Computed values

- Mg on the Ga site near the a-SiO2/a-InGaZnO4 heterointerface (interface model 2), at a depth of 3.9 Å in amorphous InGaZnO4 from interface 1: TASK (remark: one site in one model; shallow levels aren't counted) stable charge state at the a-InGaZnO4 VBM 1 e, charge state of lowest formation energy at the conduction band minimum of amorphous InGaZnO4 -1 e